Q: What does DFT (r2SCAN) give for a Ga atom (bonded to 4 O; 2.75 Å from the defect) at interstitial H (charge -1; as a hydroxyl; nearest metals In at 2.6 Å, Zn at 2.6 Å, Ga at 2.7 Å, Ga at 2.8 Å and In at 3.0 Å) in amorphous-phase InGaZnO₄ (remark: such values missed their lab check; a learned potential made the glass; metals trap two of the electrons, and in HSE06 such forms are almost never as stable as charge +1; includes a lasting rearrangement of the glass)?
A: The NQCC C_Q for Ga-71 is 13.0 MHz and the EFG asymmetry parameter η is 0.68.

Task: estimate the r²SCAN with semicore states result for a Ga atom (bonded to 4 O at 1.81 to 1.87 Å) (the higher in coupling of 2 such) in amorphous-phase Ga₂O₃ (non-defective cell, melt-quench realization 1) (remark: such values missed their lab check; a learned potential made the glass).
Answer: NQCC C_Q for Ga-71 21.4 MHz

Q: What does HSE06 on r²SCAN geometries give for a Ga atom (bonded to 5 O at 1.88 to 2.22 Å) in amorphous 2:2:1 indium-gallium-zinc oxide (non-defective cell, melt-quench realization 3) (remark: such values missed their lab check; a learned potential made the glass)?
A: The NQCC C_Q for Ga-71 is -28.3 MHz.

Task: estimate the DFT (r2SCAN) result for a Ga atom (bonded to 4 O at 1.80 to 1.91 Å) in non-crystalline Ga-Zn oxide of metal composition Ga:Zn = 1:1 (non-defective cell, melt-quench realization 2) (remark: such values missed their lab check; a learned potential made the glass).
Answer: NQCC C_Q for Ga-71 -21.2 MHz and EFG asymmetry parameter η 0.34

Task: estimate the r²SCAN with semicore states result for a Ga atom (bonded to 4 O at 1.80 to 1.92 Å) in non-crystalline In-Ga oxide of metal composition In:Ga = 1:1 (non-defective cell, melt-quench realization 1) (remark: such values missed their lab check; a learned potential made the glass).
Answer: NQCC C_Q for Ga-71 -24.3 MHz

Q: What does DFT (r2SCAN) give for a Ga atom (bonded to 4 O; 3.59 Å from the defect) at an O vacancy (charge 0; the missing O was bonded to 2 In and 2 Zn; nearest metals In at 1.7 Å, Zn at 2.1 Å, In at 2.2 Å, Zn at 2.6 Å and Ga at 3.2 Å) in amorphous 3:1:1 indium-gallium-zinc oxide (remark: such values missed their lab check; a learned potential made the glass)?
A: The NQCC C_Q for Ga-71 is 12.2 MHz and the EFG asymmetry parameter η is 0.33.

Task: estimate the DFT (r2SCAN) result for a Ga atom (bonded to 5 O; 3.89 Å from the defect) at interstitial H (charge -1; as H on metal; nearest metals Ga at 1.8 Å, In at 1.8 Å, Zn at 2.9 Å, In at 3.0 Å and In at 3.3 Å) in amorphous 3:1:2 indium-gallium-zinc oxide (remark: such values missed their lab check; a learned potential made the glass; usually not the lowest form at this charge).
Answer: NQCC C_Q for Ga-71 4.1 MHz and EFG asymmetry parameter η 0.78

Q: What does HSE06 on r²SCAN geometries give for a Ga atom (with a share of the trapped electrons; neighbours O at 1.83, 1.86 and 2.04 Å; nearest metal Ga at 2.41 Å; 1.7 Å from the defect) at an O vacancy holding one H (charge -1; as H on metal; the missing O was bonded to 1 In, 2 Ga and 1 Zn; nearest metals Ga at 1.7 Å, Ga at 1.7 Å, Zn at 1.9 Å, In at 2.6 Å and Ga at 3.2 Å) in amorphous In-Ga-Zn oxide (In:Ga:Zn = 1:3:6) (remark: such values missed their lab check; a learned potential made the glass; metals trap two of the electrons, and in HSE06 such forms are almost never as stable as charge +1)?
A: The NQCC C_Q for Ga-71 is 31.2 MHz and the EFG asymmetry parameter η is 0.55.

Task: estimate the HSE06 on r²SCAN geometries result for a Ga atom (bonded to 4 O at 1.85 to 1.89 Å) in amorphous 1:4:1 indium-gallium-zinc oxide (non-defective cell, melt-quench realization 2) (remark: such values missed their lab check; a learned potential made the glass).
Answer: NQCC C_Q for Ga-71 -8.2 MHz

Q: What does LAK on r²SCAN geometries give for a Ga atom (bonded to 4 O; 3.43 Å from the defect) at an O vacancy (charge +2; the missing O was bonded to 1 In and 2 Ga; nearest metals In at 2.2 Å, Ga at 3.0 Å, Ga at 3.0 Å, Zn at 3.1 Å and Ga at 3.4 Å) in amorphous 1:1:2 indium-gallium-zinc oxide (remark: such values missed their lab check; a learned potential made the glass)?
A: The NQCC C_Q for Ga-71 is 21.3 MHz.

Task: estimate the DFT (r2SCAN) result for a Ga atom (bonded to 4 O; 3.91 Å from the defect) at an O vacancy (charge 0; the missing O was bonded to 1 In, 1 Ga and 1 Zn; nearest metals Zn at 1.7 Å, In at 2.0 Å, Ga at 2.6 Å, Zn at 3.2 Å and Ga at 3.6 Å) in amorphous In-Ga-Zn oxide (In:Ga:Zn = 1:3:2) (remark: such values missed their lab check; a learned potential made the glass; the sign means little, as η is near 1).
Answer: NQCC C_Q for Ga-71 -11.4 MHz and EFG asymmetry parameter η 0.94

Q: What does HSE06 on r²SCAN geometries give for a Ga atom (bonded to 4 O; 3.71 Å from the defect) at interstitial H (charge -1; as H on metal; nearest metals In at 1.9 Å, In at 1.9 Å, Zn at 3.5 Å, Zn at 3.5 Å and In at 3.6 Å) in amorphous In-Ga-Zn oxide (In:Ga:Zn = 4:2:3) (remark: such values missed their lab check; a learned potential made the glass; usually not the lowest form at this charge; includes a lasting rearrangement of the glass)?
A: The NQCC C_Q for Ga-71 is 15.2 MHz.